formula	symmetry	theory	result
Cu3P11	Cm, no. 8	DFT-r2SCAN	P–P nearest-neighbor distance 2.18 angstrom; nearest-neighbour Cu–P distance 2.25 angstrom
CsTlIn2Br8	I-4, no. 82	r2SCAN+rVV10	nearest-neighbour In–Br distance 2.53 angstrom; nearest-neighbour Tl–Br distance 3.40 angstrom; nearest-neighbour Cs–Br distance 3.54 angstrom
KTlCdCl4	P21/m, no. 11	r2SCAN+rVV10	nearest-neighbour Cd–Cl distance 2.44 angstrom; nearest-neighbour Tl–Cl distance 3.14 angstrom; nearest-neighbour K–Cl distance 3.15 angstrom
Sr3CaFe4O12	Amm2	r2SCAN+U	nearest-neighbour Fe–O distance 1.91 angstrom; nearest-neighbour Ca–O distance 2.50 angstrom; nearest-neighbour Sr–O distance 2.59 angstrom